Within HSE06 on r2SCAN geometries, an O atom (bonded to 2 In and 1 Zn; to 2 In, 1 Ga and 1 Zn without the defect; 2.57 Å from the defect) at an O vacancy holding one H (charge +1; as H on metal; the missing O was bonded to 1 In, 1 Ga and 2 Zn; nearest metals Ga at 1.9 Å, Zn at 2.3 Å, Zn at 2.4 Å, In at 2.5 Å and Zn at 3.2 Å) in amorphous InGaZnO₄ (remark: such values missed their lab check; a learned potential made the glass) is found to have a ¹⁷O C_Q of 3.82 MHz.